First-principles data

VBi₁₂O₂₀ in #197 by r2SCAN+U => elastic constant (C11) 101 GPa, elastic constant (C12) 28.2 GPa, elastic constant (C44) 24.5 GPa
Cu₂Y₂Te in #187 by r2SCAN => bulk modulus 75 GPa
Ca2RhAu3Ga4 in P-4m2 by r2SCAN => field gradient Vzz (Ca) 0.97 ×10²¹ V/m², field gradient's asymmetry (Ca) 0.29, quadrupole coupling size (Ca) 0.955 MHz, highest NQR line (Ca) 0.203 MHz
GaZrSc in #194 by r2SCAN => mean Bader basin volume (Sc) 12.3 Å³, mean Bader basin volume (Zr) 20.3 Å³, mean Bader basin volume (Ga) 28.1 Å³
NiFr₂Cl₅ in #123 by r2SCAN+U+rVV10 => field gradient Vzz (Fr) 24.4 ×10²¹ V/m², field gradient's asymmetry (Fr) 0.14, field gradient Vzz (Ni) 0.25 ×10²¹ V/m², field gradient's asymmetry (Ni) 0.00, quadrupole coupling size (Ni) 0.998 MHz, highest NQR line (Ni) 0.499 MHz
Co₂Hf₄AsP in #6 by r2SCAN => calculated band gap 0.0 eV
Cd2ZnPuO6 in R3 by r2SCAN => elastic constant (C11) 221 GPa, elastic constant (C12) 150 GPa, elastic constant (C13) 95.4 GPa, elastic constant (C33) 160 GPa, elastic constant (C44) 36.4 GPa, elastic constant (C14) -1.8 GPa
PuTl₂LiBr₆ in #14 by r2SCAN+U => volume 32 Å³ per atom
Mg₅LaGe₂ in #71 by r2SCAN => permittivity at 633 nm (ε1) -2.4, permittivity at 633 nm (ε2) 18
Sc3Rh2In in P4/mmm by r2SCAN => bulk modulus 106 GPa
IrSnO₄ in #65 by r2SCAN => mean Bader basin volume (Sn) 10.0 Å³, mean Bader basin volume (Ir) 12.4 Å³, mean Bader basin volume (O) 11.6 Å³
ErTlP₂Se₆ in #4 by r2SCAN+rVV10 shifted to the HSE06 gap (remark: 4f levels left out) => calculated onset above band gap 0.37 eV, onset of direct absorption at 10 per μm 2.90 eV, direct absorption at 589 nm 0.00 per μm, efficiency of an ideal solar cell 0.5 μm thick by direct absorption 11.6 %
AmVSi2O7 in C2 by r2SCAN+U => calculated band gap 0.5 eV
Au₅AgGe in #123 by r2SCAN => bulk modulus 123 GPa
AgLa₃GeTe₇ in #173 by r2SCAN+rVV10 => nearest neighbours (Ge–Te) 2.56 Å, nearest neighbours (Ag–Te) 2.71 Å, nearest neighbours (La–Te) 3.25 Å
In₆CdCl₈ in #148 by r2SCAN+rVV10 => mean Bader charge (Cd) 1.21 e, mean Bader charge (In) 0.76 e, mean Bader charge (Cl) -0.72 e